| Formula | Case | Method | Remark | Result |
|---|---|---|---|---|
| (0001) LaF3 | ligand transfer F* + AlCl(CH3)2 → CH3* + AlFCl(CH3), which hands CH3 to a top La atom (originally bonded to 9 F), A = 1.33 nm² per surface cell | r2SCAN+rVV10 | this method missed its lab check on barriers; a higher saddle may lie on the way; a lower path may exist | activation barrier (from the adsorbed state) 2.21 eV; transition-state energy (relative to the separated reactants) 0.27 eV; reverse barrier (from an intermediate) 0.26 eV; overall barrier (largest rise from any state to a later one, desorption included) 2.97 eV |
| fluorinated monoclinic HfO2(-111) surface at a F coverage of 18.3 nm⁻² | reaction Hf* + F* + Zn(C2H5)2(g) → Hf(C2H5)* + ZnF(C2H5)(g) at a top Hf atom (originally bonded to already come out onto the surface, 6.3 Å from its site, and has 6 F), rebuilt surface, 1.31 nm² simulation cell | HSE06-D3(BJ)//r2SCAN+rVV10 | not checked against measurements; the surface has many rebuilt forms, and lower ones may exist; the surface is metastable, as it has a lower form | reaction energy of the ligand's uptake 1.03 eV |
| wurtzite MgO with 4 Be for Mg in 16 formula units | single SQS, relaxed to zero stress | HSE06 on r2SCAN+rVV10 geometries | not checked against measurements; the wurtzite cell's phonons weren't tested | energy relative to the rock-salt phase 4.0 meV per formula unit |
| otherwise H-covered Si(001)-2×1 | reaction SiHCl3(g) → SiHCl2* + Cl* (dissociative adsorption; SiHCl2 goes to the Si atom and Cl to the Ga atom) at the two atoms of one dimer (bare Si and bare Ga), 2.36 nm² cell | r2SCAN+rVV10 | - | Si-Si distance at the transition state (a bond that the reaction forms) 2.63 Å; Cl-Ga distance at the transition state (a bond that the reaction forms) 2.46 Å; Si-Cl distance at the transition state (a bond that the reaction breaks) 2.22 Å; lower bound on the transition state's imaginary frequency 65 cm-1 |
| CH2C(ads) → CH2(ads) + C(ads) on mixed-terminated (Hf/N) HfN(100) | - | rev-vdW-DF2 | the program warned about an electronic state; the barrier may be too low, as DFT didn't follow the whole path | C-C distance in the transition state (breaking bond) 2.41 Å; magnitude of the transition state's imaginary frequency (rigid slab) 208 cm-1; net Bader charge on the adsorbate in the transition state -1.35 e; zero-point correction to the forward barrier -0.05 eV |
| pristine TiC(100) | reaction SiMe3(NMe2) → SiMe3* + NMe2* (SiMe3(NMe2) = (dimethylamino)trimethylsilane), slab cell with a surface area of 1.21 nm² | optB88-vdW//r2SCAN+rVV10 | not checked against measurements | reaction energy (from the separated reactants to the adsorbed products, with the surface annealed) -0.94 eV |
| adsorbed SiH3SiH2 on tetragonal MoSi2(112) (Si termination, Si precoverage 16.9 nm⁻²) | lateral cell area: 1.24 nm² | optB88-vdW//rev-vdW-DF2 | the same calculation in rev-vdW-DF2 missed its lab check on clean surfaces; the surface itself rearranges; the layer rearranges into a lower form than its reference; the layer has a lower arrangement that the search missed | formation energy (against SiH4(g) and H2(g)) -0.99 eV; change in adsorption energy from the clean surface (positive if weaker) -0.05 eV |
| aqueous [Fe(HP2O7)(OH)(H2O)3]⁻ ion | octahedral, sextet, ligand bound by 2 phosphoryl O, protonated at phosphoryl O; ligand, in any protonation state: pyrophosphate | ωB97M-V/SMD//B3LYP-D4 with no outer waters | - | HOMO energy -10.123 eV; LUMO energy (may be a diffuse state) -0.766 eV; continuum solvation energy -468.1 kJ/mol; dipole moment (about the center of mass) 27.94 D |